DFT results

LiSr$_{3}$IrO$_{6}$ (space group R$\bar{3}$c, no. 167), lanthanum dopant on a strontium site, 1 in 12 | r2SCAN | M$_{tot}$ per cell: 7 μ_B | largest local spin magnetic moment μ$_{spin}$: 0.865 μ_B
lead metasilicate (space group P2/c, no. 13), neutral lead vacancy (site 1 of 3), 60-atom cell | DD-RSH-CAM | calculated maximum bandgap in the neighbourhood of the Fermi energy: 2.975 eV | calculated energy separation between the highest filled and lowest empty states: 2.139 eV
CrIr2Rh (space group Ama2), (010) surface, 9.3 Å film | MS-B86bl (remark: doubtful: it includes the strain energy of another functional's geometry) | surface energy σ: 2.75 J m⁻²
InAlS3 (space group C2/m), neutral Al interstitial, 30-atom cell | rVV10 (remark: doubtful: the moment doesn't fit the electron count, so bands are partly filled on this k-mesh) | M$_{tot}$ per cell: 0.893 μ_B | largest local spin magnetic moment μ$_{spin}$: 0.089 μ_B
MnCo$_{2}$Al (space group Fm$\bar{3}$m, no. 225), antimony dopant on a manganese site, 1 in 8 | r2SCAN | DOS within ~0.4 eV of E$_{F}$: 0.640 states/eV per atom | spin polarisation of the electronic states near the Fermi level: 26.37 % | M$_{tot}$ per cell: 31.05 μ_B | largest local spin magnetic moment μ$_{spin}$: 3.045 μ_B
Mg$_{3}$ZrTa$_{2}$Zn$_{3}$Sn$_{3}$ (space group P$\bar{1}$, no. 2) | HSE06 | DOS within ~0.4 eV of E$_{F}$: 0.398 states/eV per atom | alloy formation enthalpy from the Pmmm parent compounds MgZrZnSn and MgTaZnSn: 3.287 meV/atom
SrCoAsO$_{6}$ (11$\bar{2}$0) surface (space group P312, no. 149), 7.3 Å film | PBEsol | ionization potential: 6.72 eV
SrCa3Pd4Ag4 (space group Pmm2) | PET-OMat-S (machine-learned potential) | v$_{t}$ (polycrystal): 1.988 km/s | Debye temperature Θ$_{D}$ from the average sound velocity: 239.8 K
InCdBr$_{3}$ (space group Pnma, no. 62), tellurium dopant on a bromine site (2-fold site), 1 in 24 | rMS-RPBEl (remark: doubtful: it includes the strain energy of another functional's geometry) | substitution energy E$_{sub}$: 1.44 eV
LiScPdSn (space group F$\bar{4}$3m, no. 216), gallium dopant on a tin site, 1 in 8 | vdW-DF (remark: doubtful: it includes the strain energy of another functional's geometry) | substitution energy E$_{sub}$: 0.26 eV
KAuSe (010) surface (space group Cmcm, no. 63), 16.3 Å film | PBEsol | surface energy σ: 0.20 J m⁻²
Sr$_{2}$Ti$_{2}$AsSbOF$_{2}$ (space group I4mm, no. 107) | r2SCAN-L | DOS within ~0.4 eV of E$_{F}$: 0.376 states/eV per atom